First-principles data

| Compound | Symmetry | Functional | Result |
|---|---|---|---|
| CoNbO4 | C2/m | r²SCAN+U | highest phonon frequency 1009 cm-1; highest longitudinal phonon frequency at gamma 1009 cm-1; mean phonon frequency 430 cm-1; Debye temperature of the mean phonon frequency 824 K; widest phonon gap 13 cm-1; zero point energy 79.9 meV/atom |
| rhombohedral InGeTe3 | R-3 | HSE06 with spin–orbit coupling | undoped conductivity over relaxation time (600 K) 0.00056 ×10¹⁸ per Ω m s; undoped conductivity over relaxation time (900 K) 0.026 ×10¹⁸ per Ω m s |